Simulation summary

polar orthorhombic (Pca21) ZrO2 with Er on 6.25% of the cation sites and compensating vacancies on 1.56% of the O sites, (111) film at +2% biaxial strain, one quasi-random Zr30Er2O63 cell, uniform polarization reversal through the tetragonal structure; r2SCAN+rVV10 (remark: not checked against measurements); energy barrier for polarization reversal 20.8 meV per formula unit; energy offset of the reversed-polarization state from the starting state, without dopant migration 9.9 meV per formula unit; spontaneous polarization P_s (half the switched charge along c) 42.3 μC cm⁻²; out-of-plane P_s 24.0 μC cm⁻²
Hf0.5Zr0.5O2 (Pca2₁), uniform cation-plane-crossing switching path through Pbcm (oxygen crosses), (011) film, ε_biax = +2%, one quasirandom Hf16Zr16O64 cell; r2SCAN+rVV10 (remark: not checked against measurements); energy barrier for polarization reversal 146.7 meV per formula unit; spontaneous polarization P_s (half the switched charge along c) 70.6 μC cm⁻²; out-of-plane P_s 48.9 μC cm⁻²
La-doped polar orthorhombic HfO2 (Pca2₁) with La on 6.25% of cation sites and charge-compensating vacancies on 1.56% of O sites, uniform cation-plane-crossing switching path through Pbcm (oxygen crosses), (001) film, ε_biax = -1%, one quasirandom Hf30La2O63 cell; HSE06 on r2SCAN+rVV10 geometries (remark: not checked against measurements); energy barrier for polarization reversal 173.4 meV per formula unit
wurtzite AlN alloyed with In and La at 12.5% and 12.5% of the cation sites, respectively, zero external stress, single Al36In6La6N48 SQS cell, lowest-lying free (unconstrained) switching path found, 48-f.u. cell; HSE06 on r2SCAN+rVV10 geometries (remark: not checked against measurements); energy barrier for polarization reversal 39.3 meV per formula unit